crystal, symmetry, system, method, remark, "equilibrium activation energy of diffusion by Zr vacancies, from its most stable site (Zr-rich) [eV]", "equilibrium activation energy of diffusion by Zr vacancies, from its most stable site (N-rich) [eV]"
cubic zirconium nitride ZrN, "Fm-3m, no. 225", "lithium impurity atoms dissolved, Δμi ≤ 0 and vacancy E_f ≥ 0 as the only bounds on the rich limits, no limits from other compounds", RPBE on r2SCAN geometries, the same calculation in r2SCAN missed its lab check, 5.12, 3.15